Computed values

Calculations on a Ga atom (bonded to 4 O; to 5 O without the defect; 2.86 Å from the defect) at an O vacancy holding two H (charge 0; as two H on metals; the missing O was bonded to 1 Ga and 3 Zn; nearest metals Zn at 1.7 Å, Zn at 1.9 Å, Zn at 2.5 Å, Ga at 3.1 Å and In at 3.4 Å) in amorphous InGaZnO4 (a-InGaZnO4) with r2SCAN (remark: such values missed their lab check; a learned potential made the glass) yield a ⁷¹Ga quadrupole coupling C_Q (eQV_zz/h) of -24.2 MHz and a quadrupole asymmetry parameter η of 0.80.